Simulation summary

At the r2SCAN level, Arᵢ diffusion in monoclinic ordered Hf₀.₅Zr₀.₅O₂ [Pc, no. 7] (an ordered alloy, path: the lowest for long-range travel along one line, charge 0) (remark: depends on the cell's size; a rival form or path lies close; not checked against measurements) shows a migration barrier at a hydrostatic volumetric strain of -1.5% of 1.546 eV, a migration barrier at a hydrostatic volumetric strain of +1.5% of 1.555 eV, a migration barrier Em (ε_biaxial = -2%, (001) plane) of 1.274 eV, a migration barrier Em, uniaxially stressed along [100] to -1% strain of 1.500 eV and a migration barrier Em, uniaxially stressed along [100] to +1% strain of 1.632 eV.

At the r2SCAN level, Hf migration by the interstitial mechanism in wurtzite AlN [P63mc] (path: the lowest for long-range travel within one plane, charge +2) (remark: a rival form or path lies close; not checked against measurements) shows a migration barrier at a hydrostatic volumetric strain of -1.5% of 2.569 eV, a migration barrier at a hydrostatic volumetric strain of +1.5% of 2.576 eV, a migration barrier Em (ε_biaxial = -2%, (001) plane) of 2.729 eV, a migration barrier Em (ε_biaxial = +2%, (001) plane) of 2.401 eV, a minimum hopping barrier among orientations at ε = -1% under uniaxial stress σ ∥ [100] of 2.530 eV and a minimum hopping barrier among orientations at ε = +1% under uniaxial stress σ ∥ [100] of 2.494 eV.

At the PBEsol level, Cᵢ diffusion in TiN (path: the lowest for long-range travel) (remark: not checked against measurements) shows a migration barrier at a hydrostatic volumetric strain of -1.5% of 1.506 eV, a migration barrier at a hydrostatic volumetric strain of +1.5% of 1.588 eV, an activation energy for migration in the most favorable orientation, (001) biaxial strain of -2% of 1.477 eV, an activation energy for migration in the most favorable orientation, (001) biaxial strain of +2% of 1.635 eV, a minimum hopping barrier among orientations at ε = -1% under uniaxial stress σ ∥ [100] of 1.520 eV and a minimum hopping barrier among orientations at ε = +1% under uniaxial stress σ ∥ [100] of 1.566 eV.

At the r2SCAN level, Clᵢ diffusion in anatase TiO₂ (path: the lowest for long-range travel within one plane, charge -1) (remark: a rival form or path lies close; not checked against measurements) shows a migration barrier at a hydrostatic volumetric strain of -1.5% of 0.506 eV, a migration barrier at a hydrostatic volumetric strain of +1.5% of 0.682 eV, a minimum hopping barrier among orientations at ε = -1% under uniaxial stress σ ∥ [100] of 0.625 eV and a minimum hopping barrier among orientations at ε = +1% under uniaxial stress σ ∥ [100] of 0.563 eV.

At the PBEsol level, Bᵢ diffusion in Au (path: the lowest for long-range travel) (remark: this method missed its lab check) shows a migration barrier at a hydrostatic volumetric strain of -1.5% of 0.807 eV, a migration barrier at a hydrostatic volumetric strain of +1.5% of 0.708 eV, an activation energy for migration in the most favorable orientation, (111) biaxial strain of -2% of 0.674 eV, a minimum hopping barrier among orientations at ε = -1% under uniaxial stress σ ∥ [100] of 0.753 eV and a minimum hopping barrier among orientations at ε = +1% under uniaxial stress σ ∥ [100] of 0.748 eV.

At the PBEsol level, Au migration by the vacancy mechanism in MnP-type NiSi [Pnma] (path: the lowest for long-range travel along one line, on Ni's site, paired with a vacancy of Ni) (remark: a rival form or path lies close; not checked against measurements) shows a migration barrier at a hydrostatic volumetric strain of -1.5% of 2.572 eV, a migration barrier at a hydrostatic volumetric strain of +1.5% of 2.465 eV, a migration barrier Em (ε_biaxial = +2%, (001) plane) of 2.412 eV, a migration barrier Em, uniaxially stressed along [100] to -1% strain of 2.505 eV and a migration barrier Em, uniaxially stressed along [100] to +1% strain of 2.524 eV.

At the PBEsol level, migration of the Al_{Nb}–V_{Nb} pair in Nb (path: the lowest for long-range travel) (remark: this method makes the host too soft in shear; a rival form or path lies close; an unconfirmed saddle; this method missed its lab check) shows a migration barrier at a hydrostatic volumetric strain of -1.5% of 0.640 eV, a migration barrier at a hydrostatic volumetric strain of +1.5% of 0.588 eV, an activation energy for migration in the most favorable orientation, (110) biaxial strain of -2% of 0.581 eV, an activation energy for migration in the most favorable orientation, (110) biaxial strain of +2% of 0.595 eV, a minimum hopping barrier among orientations at ε = -1% under uniaxial stress σ ∥ [100] of 0.629 eV and a minimum hopping barrier among orientations at ε = +1% under uniaxial stress σ ∥ [100] of 0.632 eV.

At the r2SCAN level, Snᵢ diffusion in 3C-SiC (path: the lowest for long-range travel, charge +4) (remark: a rival form or path lies close; not checked against measurements) shows a migration barrier at a hydrostatic volumetric strain of -1.5% of 4.913 eV, a migration barrier at a hydrostatic volumetric strain of +1.5% of 4.813 eV, an activation energy for migration in the most favorable orientation, (001) biaxial strain of +2% of 4.493 eV, a minimum hopping barrier among orientations at ε = -1% under uniaxial stress σ ∥ [110] of 4.787 eV and a minimum hopping barrier among orientations at ε = +1% under uniaxial stress σ ∥ [110] of 4.679 eV.